Calculated properties

Q: What does MACE-MPA-0+D3(BJ) (machine-learned potential) give for Al2Ag2S3Se (space group C2)?
A: The softest optical mode frequency at q = 0 (negative if unstable) is 22.98 cm^-1.

Task: estimate the rev-vdW-DF2 result for ZrHf2S4Se2 (space group Cm) (remark: doubtful).
Answer: effective mass of electrons 0.56 mₑ

Task: estimate the DFT (r2SCAN) result for SnPtS4 (space group Imma).
Answer: softest optical mode frequency at q = 0 (negative if unstable) 75.41 cm^-1, Tr(κL)/3 at 300 K 14.54 W/mK and isotopically pure lattice thermal conductivity κ_pure at 300 K, averaged over x, y and z 14.88 W/mK

Q: What does WC give for Na2CaO2 (space group P-3m1)?
A: The theoretical bandgap is 2.68 eV.

Task: estimate the B1WC result for TlCl2Br (space group Cm) (at a pressure of 1.5 GPa).
Answer: theoretical Eg (direct) 2.949 eV

Q: What does hybrid DFT (HSE06) give for Tl3SO4F (space group P-43m)?
A: The density is 6.711 g/cm^3, the average nearest-neighbor distance is 2.074 Å, the a-axis length is 5.648 Å and the mean bond length between the Tl site and its 6 nearest neighbours is 2.886 Å.

Task: estimate the optB86b-vdW result for Rb2CAs2 (space group C2/m) (remark: doubtful).
Answer: directionally averaged hole effective mass (harmonic mean) 1.069 mₑ

Q: What does AFQMC give for CNH6F (space group R3m)?
A: The energy of cohesion is 3.669 eV atom⁻¹.

Q: What does HSE06+D3(BJ) give for PtHfS3Te (space group P3m1)?
A: The C13 is 22.38 GPa, the C33 is 50.01 GPa, the C44 is 20.74 GPa and the νH is 0.234.

Q: What does DFT (r2SCAN) give for ZnLaMg2P3 (space group P6_3/mmc)?
A: The effective mass of electrons is 0.46 mₑ.

Task: estimate the DFT (r2SCAN) result for Cu8Cr (space group I4/mmm).
Answer: density 8.695 g/cm^3, average nearest-neighbor distance 2.518 Å, a-axis length 7.660 Å, lattice constant c 3.648 Å and mean bond length between the Cu site and its 12 nearest neighbours 2.559 Å

Task: estimate the r2SCAN+SOC result for Rb2Cu2HfS4 (space group C222) (+3% uniaxial strain along [001], other dimensions held).
Answer: theoretical bandgap 2.47 eV